Computed values

| Formula | Space group | System | Theory | Result |
|---|---|---|---|---|
| KLiSe | P4/nmm | at 1.5 GPa | PBEsol | lowest optical phonon at the zone centre (negative if imaginary) 94.68 cm⁻¹; mean lattice thermal conductivity at 300 K 4.875 W/(m K); lattice thermal conductivity across the c axis at 300 K 5.814 W/(m K); mean lattice thermal conductivity at 300 K with a single isotope of each element 5.221 W/(m K) |
| La2AlSn | Amm2 | - | r2SCAN | lowest optical phonon at the zone centre (negative if imaginary) 86.47 cm⁻¹ |
| K$_{6}$S$_{2}$Se | I4/mmm | - | r2SCAN | lowest optical phonon at the zone centre (negative if imaginary) 57.60 cm⁻¹; mean lattice thermal conductivity at 300 K 2.588 W/(m K); lattice thermal conductivity across the c axis at 300 K 2.887 W/(m K); lattice thermal conductivity along the c axis at 300 K 1.991 W/(m K); mean lattice thermal conductivity at 300 K with a single isotope of each element 2.605 W/(m K) |
| Sn$_{3}$Si$_{7}$ | I$\bar{4}$m2 | - | PET-OMAD-S (machine-learned potential) | lowest optical phonon at the zone centre (negative if imaginary) 35.97 cm⁻¹ |